At the rev-vdW-DF2//r²SCAN+rVV10 level, the etch step *WOCl2 + *Cl → WOCl3(g) (the W is an adatom, and takes Cl from the terrace) on W(110) bearing 3.5 terrace Cl per nm² (lateral cell area of 1.13 nm²) (remark: not checked against measurements; the product is barely a minimum) shows a reaction energy (to the adsorbed products, before desorption) of 0.54 eV.

At the r²SCAN+rVV10 level, the reaction MoO2Cl2 → MoOCl2* + O* at a full inhibitor layer of butanoic acid (bound by nPrCOOH → C4H7O* + O* + ½ H2; 3.9 per nm²) on Mo(110) (clean surface) (lateral cell area: 1.54 nm²) (remark: not checked against measurements; the inhibitors move aside, over an unknown barrier) shows a reaction energy (from the separated reactants to the adsorbed products) of -2.63 eV.

At the r²SCAN+rVV10//rev-vdW-DF2 level, cleavage of hydrogen from surface-bound CH3C(CH2)CH3, with CH3C(CH2)CH2 and H both staying adsorbed, on RuAl(100) terminated by aluminum (remark: not checked against measurements) shows a reaction energy (each species adsorbed separately) of -0.25 eV.

At the RPBE//rev-vdW-DF2 level, the reaction C2H5* + O* → CH3CH* + OH* on Ru(0001) (remark: not checked against measurements) shows a reaction energy (each species adsorbed separately) of 0.28 eV.

At the HSE06-D3(BJ)//r²SCAN+rVV10 level, the reaction Zr(NMe2)4 → ZrC8H24N4* (in which the surface's N-Si bond parts; Zr(NMe2)4 = tetrakis(dimethylamido)zirconium) on amorphous Si3N4 with 4.3 NH2 and 4.3 NH per nm² (1.16 nm² cell) (remark: not checked against measurements; its edge-sharing tetrahedra may be unusually reactive; one patch of a glass that a learned potential made; other bonds change too; the slab has a lower form) shows a reaction energy (from the separated reactants to the adsorbed products, with the surface annealed) of -2.03 eV.

At the RPBE//r²SCAN+rVV10 level, the reaction In (adatom) + Al (top layer) → In (top layer) + Al (adatom) (an adatom's exchange into the top layer) on clean AlAs(110) (1.36 nm² cell) (remark: not checked against measurements) shows a reaction energy of 1.18 eV and a reaction energy (to the product, at the best site found) of 1.04 eV.

According to rev-vdW-DF2//r²SCAN+rVV10, the reaction F* + BF2* → BF3 (ligand's removal by a reducing agent's fragment; following BF3 → BF2* + F*; the grafted B is bonded to two Rh of the surface) on clean (111) surface of Rh (0.99 nm² slab cell) (remark: not checked against measurements; its electronic state is in doubt; r2SCAN+rVV10's magnetism here may be an artefact) has a reaction energy (to the separated products) of -0.78 eV, a reaction energy (to the adsorbed products, before desorption) of -0.96 eV and a desorption energy of the gaseous product of 0.18 eV.

According to r²SCAN+rVV10//rev-vdW-DF2, CH3CH(CH2)CH3 ligand dissociation on Al/Rh-terminated RhAl(110) (Al(CH3CH(CH2)CH3)F* → AlF* + CH3CH(CH2)CH3*) (remark: this method puts whole depositions too far uphill) has a reaction energy (each species adsorbed separately) of 0.09 eV.

At the rev-vdW-DF2 level, the reaction ScCp2Cl* + H* → ScCp2* + HCl* on Al/Sc-terminated Al3Sc(111) (remark: this method puts whole depositions too far uphill) shows a reaction energy (each species adsorbed separately) of 1.81 eV.

According to HSE06-D3(BJ)//r²SCAN+rVV10, the reaction SiCl2(g) → SiCl2* (addition to dangling bonds; the Si atom bridges the two sites) at an atom of a step's edge and a top atom bonded to it (bare C and bare Si) on otherwise H-covered 4H-SiC(0001) with bilayer steps (2.62 nm² cell) (remark: not checked against measurements) has a reaction energy (from the separated reactants to the product) of -2.52 eV.

At the RPBE//rev-vdW-DF2 level, the reaction NbCp(CO)4* + H* → Nb(CO)4* + CpH* on Si-terminated NbSi2(10-12) (remark: this method puts whole depositions too far uphill; the surface itself rearranges) shows a reaction energy (each species adsorbed separately) of -0.70 eV.

At the r²SCAN+rVV10 level, the reaction Si-O + NH3 → Si-NH2 + H-O of one molecule with one Si-O bond in amorphous SiO2 (at one 1.61 Å bond picked as typical, with the attacked Si bonded to 4 O, and the leaving O to 2 Si at an angle of 158° to the bond) (remark: this method missed its lab check on reaction energies; a learned potential made the glass) shows a reaction energy (from the free gas and the empty glass, negative if favourable) of 0.97 eV.

According to r²SCAN+rVV10//rev-vdW-DF2, the fragmentation of surface-bound Al(CH3CH(CH2)CH3)3F into Al(CH3CH(CH2)CH3)2F and CH3CH(CH2)CH3 adsorbates on the aluminum-terminated (110) face of Al3Ta (remark: this method puts whole depositions too far uphill) has a reaction energy (each species adsorbed separately) of -0.44 eV.

According to optB88-vdW//r²SCAN+rVV10, the reaction MoO2Cl* + H2 → MoHOCl(OH)* on a-HfO2 (6.7 OH/nm²) bearing O-MoO2Cl* from O-H* + MoO2Cl2 → O-MoO2Cl* + HCl (lateral cell area: 1.19 nm²) (remark: not checked against measurements; one patch of a glass that a learned potential made) has a reaction energy (from the separated reactants to the adsorbed products) of 0.39 eV.

At the r²SCAN+rVV10//rev-vdW-DF2 level, the dissociation of adsorbed CHOH into adsorbed COH and H on Ni(111) (remark: not checked against measurements) shows a reaction energy (each species adsorbed separately) of -0.68 eV.

At the RPBE//r²SCAN+rVV10 level, the reaction BH3(g) + H* → BH2* + H2(g) (exchange with a surface group; the two bonds swap partners) at a surface Ge atom next to Si on H-covered Si(001)-2×1 (2.36 nm² cell) (remark: not checked against measurements) shows a reaction energy (from the separated reactants to the separated products) of 0.05 eV.